Simulation summary

DFT (PBEsol) predicts that a neutral gadolinium vacancy in GdPd2O4 in I41/a (supercell of 28 atoms) has a density of states within about 0.4 eV of the Fermi level of 0.645 states/eV per atom, a spin polarisation near the Fermi level of 14.43 % and a largest spin moment on one atom of 6.851 μB.